Compound	Space group	Case	Theory	Remark	Result
Cu$_{2}$GeS$_{3}$	Imm2	Rh-on-Ge substitution (RhGe), sublattice concentration 1/5	HSEsol	-	density of states within about 0.4 eV of the Fermi level 0.132 states/eV per atom
(101)-oriented Sc$_{5}$PtIn$_{4}$ surface	P4/mmm	film thickness 9.6 Å	HSE12s	-	calculated band gap 0.00 eV
NbIr$_{2}$Cu	I4/mmm	-	GGA-PBEsol	-	energy of formation -0.36 eV per atom
SrMg2Zn9	C2/m	-	r²SCAN	-	lattice constant a 9.193 Å; lattice constant b 5.308 Å; lattice constant c 8.918 Å
(010)-oriented CsBeBr$_{3}$ surface	Cmc2$_{1}$	film thickness 21.4 Å	N12-SX	doubtful: the cells may differ in a second way, such as a distortion that only some of them made, so their differences needn't come from the stated change	electron affinity 1.35 eV
TaPt$_{8}$	I4/mmm	-	EAM (force field)	-	elastic constant C44 67.24 GPa; Poisson's ratio (Hill average) 0.413; longitudinal speed of sound in a polycrystal 3.837 km/s; transverse speed of sound in a polycrystal 1.478 km/s; elastic Debye temperature 200.8 K
Sc4IrCu2Zn	R-3m	-	MACE-MPA-0 (machine-learned potential)	-	elastic constant C44 42.52 GPa; Poisson's ratio (Hill average) 0.282; longitudinal speed of sound in a polycrystal 4.835 km/s; transverse speed of sound in a polycrystal 2.666 km/s; elastic Debye temperature 340.5 K
RbLiSiF6	P312	-	r²SCAN	-	calculated widest gap near the Fermi level 7.998 eV; calculated gap between filled and empty levels 7.998 eV